Hf2FePtBi2 intermetallic in I-42d, No. 122
functional: r2SCAN
field gradient Vzz (Hf): 2.25 ×10²¹ V/m²
field gradient's asymmetry (Hf): 0.50
quadrupole coupling size (Hf): 183 MHz
highest NQR line (Hf): 38.2 MHz
field gradient Vzz (Fe): 0.42 ×10²¹ V/m²
field gradient's asymmetry (Fe): 0.00

Cs2NpBr4Cl2 in C2/m, No. 12
functional: r2SCAN+U
net moment: 0.0 μB per atom